Q: What does hybrid DFT (HSE06) give for Al on Hf's site next to Ta on Hf's site in HfO2 [Pca21] (charge +1, spin 1/2, about C1 symmetry, nucleus: Hf with 7 O at 2.02 to 2.46 Å, 2.46 Å from the atom with the most spin) (remark: the electron may be partly the host's own)?
A: The net spin on the atom (in its Voronoi cell) is -0.006 electrons and the net d spin on the atom (in its PAW sphere) is -0.006 electrons.

Q: What does DD-r2SCAN give for an Al substitutional on Si adjacent to interstitial H (Al_Si–H_i) in α-quartz silica (net magnetization 0 μB (q = 0), 1 μB (q = -1)) (remark: one charge is never the lowest (negative U))?
A: The mass-weighted displacement ΔQ between the charge states (0/-1) is 3.83 amu^½ Å and the largest displacement of an atom between the charge states (0/-1) is 1.49 Å.

Task: estimate the r2SCAN+rVV10 result for the band of the antisymmetric N-C stretch of CH3 bonded to N (mixed with the rock of CH3 bonded to N; the lower in wavenumber of 2 such; one mode per cell) at the reacting site before the step NMe2* + H* → HNMe2 (earlier: HNMe2 dissociates at a bond to H) on pristine Ir(111) slab (1.0 nm² surface cell) (remark: such values missed their lab check in r2SCAN+rVV10).
Answer: harmonic wavenumber 1011 cm-1 and harmonic wavenumber with D in place of H 794 cm-1

Task: estimate the HSE06 on r2SCAN geometries result for an O atom (bonded to 1 In and 2 Zn; 3.85 Å from the defect) at an O vacancy holding two H (charge +2; as one H on metal and a hydroxyl; the missing O was bonded to 2 In, 1 Ga and 1 Zn; nearest metals In at 2.2 Å, Zn at 2.2 Å, In at 2.3 Å, Ga at 2.3 Å and In at 3.4 Å) in amorphous In-Ga-Zn-O (In:Ga:Zn = 5:1:3) (remark: such values missed their lab check; a learned potential made the glass; the sign means little, as η is near 1).
Answer: quadrupole coupling C_Q of ¹⁷O -2.91 MHz

Q: What does PBEsol + Landauer transport give for Zn at the Σ5 (310)[001] symmetric tilt grain boundary in fcc Al (substituting for Al, 0.99 solute atoms per nm²) (remark: the same calculation in r2SCAN missed its lab check on pure metals' clean boundaries; may not be converged)?
A: The specific resistance added to the clean boundary's is 0.009 fΩ m², the specific resistance is 0.327 fΩ m², the mean electron reflection probability is 33.1 % and the Landauer conductance per area is 1.014 ×10¹⁵ S/m².

Q: What does PBEsol on r2SCAN geometries give for the Mo recoil in MoS2 (molybdenum disulfide) (2H polytype (6 S neighbours), 150-atom box at 0 K on the r2SCAN+rVV10 lattice, knock-on velocity parallel to [-0.32 1 -0.68 -0.47], 16° from head-on at a bonded neighbour, clearing the S atom 2.3 Å ahead by 0.7 Å, single 22.6 eV knock-on run) (remark: not checked against measurements)?
A: The energy stored in the relaxed damage is 5.55 eV.

Q: What does ωB97M-V/SMD//B3LYP-D4 give for TS2 of the aqueous Ge(OH)3-SiH3 + H2O reaction assisted by NH3 (Ge–Si cleavage, cluster model of SiGe) (3 further explicit waters, etchant at 1 mol/L, associative path; at this point: Ge-Si breaks)?
A: The Ge-Si Wiberg bond order (bond to the leaving group) is 0.10, the intrinsic atomic orbital charge on the central Ge is 1.74 e and the intrinsic atomic orbital charge on the leaving Si is -0.29 e.

Task: estimate the DD-PBE0 on HSE06 geometries result for a Ba substitutional on Zr (BaZr) in monoclinic zirconia (charge -1, spin 1/2, about C1 symmetry, nucleus: Zr with 7 O at 1.99 to 2.36 Å, 2.29 Å from the atom with the most spin) (remark: this charge is never the stable one; the isotropic part is numerically unsure by about 3 MHz; the isotropic part lacks core polarization).
Answer: isotropic ⁹¹Zr hyperfine coupling a 12.1 MHz